Computed values

Within rSCAN, delta-HfN (+1.5% biaxial strain in the (001) plane) is found to have an electronic density of states near the Fermi level (within about 0.2 eV) of 0.290 states/eV per atom and a mean carrier speed at the Fermi energy of 11.16 10⁵ m/s. Within HSE06@PBE, HfZrO4 in Pmmn (+1.6% biaxial strain in the (001) plane) is found to have a computed band gap of 5.93 eV. Pb2GeSi5 in Cmm2 (-0.8% uniaxial strain along [001]) was studied in PBE, where its longest Ge–neighbour distance in the first coordination sphere equals 2.691 Å and its avg. transverse strain ε_T equals 0.237 %. Within MACE-MPA-0 (machine-learned potential), MgSeO4 in Cmcm (on the lattice of MnSeO4) is found to have a Hill shear modulus of 28.83 GPa, an aggregate Young's modulus Y (VRH) of 68.43 GPa, an isotropic Poisson ratio (VRH) of 0.187, a longitudinal wave velocity of the polycrystalline aggregate of 4.793 km/s, a polycrystalline shear wave velocity of 2.974 km/s and a θ_D from the mean sound velocity of 403.1 K.